Computed values

| crystal | symmetry | system | theory | remark | result |
|---|---|---|---|---|---|
| gas-phase reaction Si(OiPr)4 → SiH(OiPr)3 + Me2CO | - | - | PBE0-D3(BJ) | not checked against measurements | ΔH_298K for the reaction 174.8 kJ mol⁻¹; reaction entropy at a temperature of 298 K and a pressure of 1 bar 207 J/(mol K) |
| bare β-Si3N4(0001) | - | reaction HfCl4 → HfCl3* + Cl* (dissociative adsorption), 1.50 nm² cell | r2SCAN+rVV10 | other bonds change too; the saddle covers only a later part of the step | d(Hf–N) at the TS (bond formed) 2.18 Å; d(Cl–Si) at the TS (bond formed) 2.64 Å; R(Hf-Cl) in the transition-state geometry, bond broken 4.04 Å; lower bound on the TS imaginary frequency 181 1/cm |
| polar orthorhombic (Pca21) HfO2 with N on 6.25% of the anion sites and compensating vacancies on 3.12% of the O sites | - | stress-free, Hf32O58N4 cell | DFT-LDA | not checked against measurements | VRH bulk modulus 237 GPa; modulus of rigidity (Hill average) 107 GPa |
| bare Mo(110) surface | - | Cl atom (bonded to Al, and to Mo of the surface) of intact adsorbed AlCl3, coverage 0.89 per nm² | r2SCAN ΔSCF on r2SCAN+rVV10 geometries | its lab check passed, but had no case like this; at best metastable, as a reacted form is lower | binding energy of the Cl 2p3/2 photoemission line (zero at the Fermi level, calibrated using one measured line) 198.93 eV |
| (104)[010] symmetric tilt GB in C11b-structure WSi2 | - | - | r2SCAN meta-GGA | - | closest Si-Si approach 2.35 Å; shortest silicon-tungsten distance 2.31 Å; closest W-W approach 3.01 Å |
| polar o-phase (Pca21) Hf0.5Zr0.5O2 (001) layer between two grounded W (001) contacts | - | 8 cation planes thick, ordered alloy, bcc W strained to fit the film, abrupt single-domain model, polarization counted from cubic fluorite | HSE06 band edges on the r2SCAN+rVV10 line-up | this method missed its lab check; the electrode is strained by up to 5.2% | electron injection barrier at the electrode from which the polarization points away 1.84 eV; Φ_n (P pointing toward the interface) 2.04 eV; hole barrier height for polarization directed away from the interface 3.92 eV; hole barrier height for polarization directed toward the interface 3.72 eV |
| wurtzite ZnO co-doped with Li (4.17% of cation sites) and In (4.17% of cation sites) | - | stress-free, one quasi-random Zn44Li2In2O48 cell, single domain | DFT (PBEsol) | not checked against measurements | piezoelectric stress constant e33 1.31 C m⁻²; piezoelectric stress constant e31 -0.66 C m⁻²; piezoelectric stress constant e15 -0.50 C m⁻²; clamped-film piezoelectric coefficient e31,f -1.33 C m⁻² |
| N on O's site in amorphous Ga-Zn oxide (Ga:Zn = 1:2) | - | at an O site originally bonded to Zn at 1.90 Å, Zn at 1.92 Å, Zn at 1.95 Å, Zn at 2.04 Å | HSE06 hybrid DFT | a learned potential made the glass; not checked against measurements, and a related check on crystals missed; a single hole may be bound too weakly; one site in one model | donor level (+1/0) below E_c 1.55 eV; acceptor level (0/-1) below E_c 1.18 eV; donor level (+1/0) above E_v 1.36 eV; acceptor level (0/-1) above E_v 1.73 eV |
| gas-phase electron-impact dissociative ionization CF3CO + e⁻ → CO⁺ + CF3 + 2e⁻ | - | parent molecule: trifluoroacetyl radical | B2GP-PLYP-D3(BJ)//ωB97X-D3(BJ) | not checked against measurements | reaction threshold energy from thermochemistry at 0 K 14.26 eV |
| initially clean asymmetric-dimer Si(100)-p(2×2) with Cl added to a coverage of 1.7 × 10¹⁴ atoms/cm² | - | recoil ejection of Cl from the surface, kick along the outward normal to the Cl atom, which has 1 Cl-Si bond to the surface and is outermost, 1.18 nm² cell at 0 K | PBEsol on r2SCAN geometries | the same calculation in r2SCAN missed its lab check on differences between elements' cohesive energies | ΔE for removal of neutral Cl to infinity (all atoms frozen) 4.35 eV |
| gaseous ZrF(NMe2)⁺ | - | cation of: (dimethylamido)fluorozirconium | ωB97M-V//ωB97X-D3(BJ) | - | spin multiplicity of the ground state 2 |
| wurtzite Al0.67Sc0.33N co-doped with Mg (2.08% of cation sites) and Hf (2.08% of cation sites) | - | stress-free, one quasi-random Al30Sc16HfMgN48 cell | r2SCAN+rVV10 | this method missed its lab check | optical dielectric constant normal to the c-axis 5.02; extraordinary component of the high-frequency dielectric tensor, E ∥ c 5.28 |
| pair of neutral K and Pd atoms in vacuum | - | lowest electronic state found, spin-unrestricted | scalar-relativistic r2SCAN | - | expectation value of the S² operator with the atoms 0.25 Å apart 0.77; expectation value of the S² operator with the atoms 0.3 Å apart 0.76; expectation value of the S² operator with the atoms 0.35 Å apart 3.76; expectation value of the S² operator with the atoms 0.4 Å apart 0.75; expectation value of the S² operator with the atoms 0.45 Å apart 0.75; expectation value of the S² operator with the atoms 0.5 Å apart 0.76 |
| Al5Mo | R-3c | Al vacancy, the 12c Al site | PBEsol + defect scattering theory | not checked against measurements | Δρ_0,avg/c in the dilute limit 11.1 μΩ cm per at.% |
| TiSi2 | Cmcm, no. 63 | 0.2 at.% excess Si | PBEsol + transition-state theory with r2SCAN vibrations | the same calculation in r2SCAN missed its lab check on diffusion in compounds; leaves out a mechanism that could be faster; a lower path may exist | E_a(D_f.u., ∥ a, 300 °C) for net transport of whole formula units, non-tracer 3.85 eV; lg(D_∥a/(cm²/s)) for net, non-tracer transport of complete formula units, T = 100 °C -52.0; lg(D_∥a/(cm²/s)) for net, non-tracer transport of complete formula units, T = 300 °C -33.9; lg(D_∥a/(cm²/s)) for net, non-tracer transport of complete formula units, T = 400 °C -28.9 |
| melt-quenched amorphous InGaZnO4 (quench rate 3 K/ps) | - | O atom (bonded to 1 In and 3 Zn at 1.94 to 2.11 Å), defect-free, quenched sample 7 | r2SCAN with semicore states | such values missed their lab check; a learned potential made the glass | ¹⁷O NMR quadrupolar coupling parameter C_Q -1.85 MHz |
| inner-sphere complexation of [Co(H2O)6]²⁺ with Cl⁻ in water to give [CoCl(H2O)5]⁺ and H2O | - | - | r2SCAN-D4/SMD//B3LYP-D4 with 12 explicit outer waters | the same calculation in ωB97M-V/SMD missed its lab check; the method's mean absolute error on like measurements is 1.9 log units | base-10 logarithm of the binding constant K at 25 °C 1.3 |
| CH2NC* → CH2* + CN* on Ni/Si-terminated NiSi(111) | - | - | harmonic transition-state theory on RPBE//rev-vdW-DF2 | the surface itself rearranges | 200 °C forward rate constant, log10(k/s⁻¹) -1.5; 300 °C forward rate constant, log10(k/s⁻¹) 1.2; 400 °C forward rate constant, log10(k/s⁻¹) 3.1; 300 °C reverse rate constant per site at unit coverages, log10(k/s⁻¹) -5.6 |
| antipolar orthorhombic (Pbca) ZrO2 doped with 3.12 cat.% Co, charge-compensated by oxygen vacancies on 1.56% of the O sites | - | stress-free, one quasi-random Zr31CoO63 cell | DFT-LDA | not checked against measurements | calculated VBM–CBM gap (counting any defect levels) 0.48 eV |
| hexagonal La2O3 | P-3m1, no. 164 | O-site N adjacent to the O vacancy, charge -1, on the O site with 6 La at 2.73 Å and the O site with 4 La at 2.37 to 2.45 Å | r2SCAN meta-GGA | such values missed their lab check | O 1s ΔBE (initial state, defective minus perfect crystal, 2-atom average at 3.2 Å from the defect center) -0.11 eV; O 1s XPS binding energy shift from the pristine host (initial-state approximation, one atom 3.3 Å away from the defect center) -0.13 eV; O 1s ΔBE (initial state, defective minus perfect crystal, 2-atom average at 3.6 Å from the defect center) -0.11 eV; O 1s ΔBE (initial state, defective minus perfect crystal, 2-atom average at 3.8 Å from the defect center) -0.08 eV; O 1s XPS binding energy shift from the pristine host (initial-state approximation, one atom 4.5 Å away from the defect center) -0.12 eV |
| the 180° domain wall on (100) in polar orthorhombic (Pca21) ZrO2 | - | with the tetragonal pattern kept and the polar layers in register, strained across the polar axis by 0% along a and +3% along b | LDA on r2SCAN+rVV10 geometries | not checked against measurements | domain wall energy 170.1 mJ/m²; barrier for the whole wall to move one step, with oxygen staying in its cation tetrahedron 87.8 mJ/m² |
| gaseous SnH⁻ | - | anion of: tin monohydride | ωB97M-V//ωB97X-D3(BJ) | - | spin multiplicity of the ground state 3 |
| tetragonal (P42/nmc) Hf0.5Zr0.5O2 with Sc on 6.25% of the cation sites, compensating vacancies on 1.56% of the O sites and uncompensated vacancies on 3.12% of the O sites | - | stress-free, one quasi-random Hf15Zr15Sc2O61 cell | HSE06 hybrid DFT | not checked against measurements; the tetragonal cell is distorted, and is tetragonal only on average | pseudocubic lattice parameter, shortest axis 5.069 Å; second-longest pseudocubic lattice parameter 5.071 Å; largest pseudocubic lattice parameter 5.163 Å |
| monoclinic Ga2O3 | - | Ga-site Li, on the Ga site with 4 O neighbours at a mean 1.84 Å, net spin 3 μB at charge +1 and 2 μB at charge 0, in a metastable form at charge 0 | HISS | the spin is unsure; the host also self-traps holes; from an extrapolated curve; such barriers missed their lab check, and real ones can be far lower | classical hole-capture energy barrier from the crossing of the configuration-coordinate curves, initial charge 0 0.02 eV |
| the reaction CH2CN* → CH2* + CN* on Si-terminated NiSi2(111) | - | - | harmonic transition-state theory on optB88-vdW//rev-vdW-DF2 | the same calculation in rev-vdW-DF2 missed its lab check on barriers | 200 °C forward rate constant, log10(k/s⁻¹) -4.6; 300 °C forward rate constant, log10(k/s⁻¹) -1.6; 400 °C forward rate constant, log10(k/s⁻¹) 0.5; 300 °C reverse rate constant per site at unit coverages, log10(k/s⁻¹) 2.4 |
| amorphous InGaO_x (In/Ga = 1/1) | - | H atom (neighbours In at 1.77 Å (which has 4 O), In at 1.91 Å (5 O); nearest O at 2.34 and 2.67 Å) at an O vacancy holding one H (charge 0; as H on metal; the missing O was bonded to 3 In and 1 Ga; nearest metals In at 1.6 Å, Ga at 2.2 Å, In at 2.3 Å, In at 3.3 Å and Ga at 3.6 Å) | LAK on r2SCAN geometries | a learned potential made the glass; this form is never the stable one in HSE06 | local s spin magnetization inside the PAW sphere 0.003 electrons |
| clean (0001) surface of ruthenium in comparison with amorphous HfO2 bearing 6.7 OH per square nanometer | - | initial uptake of tricarbonyl(trimethylenemethane)ruthenium after the inhibitor acetic acid (100 Pa; a full layer wherever it stays), precursor at 10 Pa | transition-state theory on optB88-vdW//r2SCAN+rVV10 (no better than guessing on published processes) | r2SCAN+rVV10 missed its lab check on sticking probabilities; first steps on ideal surfaces, not a film's selectivity; one patch of a glass that a learned potential made; this approach missed its lab check on selectivity; uptake on HfO2 may be too high; uptake on Ru(0001) is rough | decadic logarithm of the uptake rate ratio r(Ru(0001))/r(HfO2) at 150 °C -8.2; decadic logarithm of the uptake rate ratio r(Ru(0001))/r(HfO2) at 250 °C -6.8; decadic logarithm of the uptake rate ratio r(Ru(0001))/r(HfO2) at 350 °C -5.8 |
| wurtzite AlN:La with 25% cation substitution and La columns running along the c axis | - | stress-free, Al36La12N48 cell | DFT-LDA | - | ε_11^S (static, ⊥ c) 14.28; static dielectric tensor component ε_33 at fixed strain 14.83 |
| bare Ru(0001) | - | reaction HfCp(NMe2)3 → C11H22HfN3* + H* (by C-H scission; HfCp(NMe2)3 = (cyclopentadienyl)tris(dimethylamido)hafnium) at a full inhibitor layer of butanal (bound by butanal → C4H7O* + ½ H2; 3.8 per nm²), 1.57 nm² cell, gas at 10 Pa | transition-state theory on rev-vdW-DF2//r2SCAN+rVV10 | not checked against measurements; a product has no bond to the surface, and might desorb; an unconfirmed saddle; with estimated vibrations | common logarithm of the rate coefficient for the reverse process (per second) at 250 °C 7.0 |
| an extra Cl atom in amorphous TaN | - | in one cell, at the most stable site, with nearby atoms Ta 2.37, Ta 2.46, Ta 2.55, N 2.64, N 2.68 Å away, without zero-point energy | r2SCAN meta-GGA | not checked against measurements; the glass itself settled at a site, which makes this unsure; a most stable site has a host atom moved to another place, and a lower one may have been missed; a learned potential made the glass | lowest site solution energy per atom referenced to gaseous Cl2 -0.38 eV |
| Ag single atom on free-standing 1L 1H-MoS2 with three S column vacancies about one ring | - | - | HSE06+rVV10 on r2SCAN+rVV10 geometries | the same calculation in r2SCAN+rVV10 missed its lab check | adsorption energy at the most stable site, relative to the isolated atom (positive = bound) 3.16 eV; energy at the penetration transition state, referenced to the free atom -1.20 eV; ΔE_min (ref. adatom on pristine sheet) -2.44 eV; energy at the through-sheet saddle point with respect to an adatom on the defect-free sheet -0.48 eV |
| baddeleyite-type HfO2 | - | Hf-site Sn adjacent to a H interstitial defect, charge -1, atom: Hf with 7 O at 2.06 to 2.31 Å and 1 H at 2.08 Å, 2.1 Å from the defect | HSE06 ΔSCF on r2SCAN geometries | such values missed their lab check, which had only other elements; the frozen core may make Hf's shifts 10 to 20% too large | Hf 4f core-electron binding energy shift (ΔCEBE) relative to the pristine lattice -0.49 eV |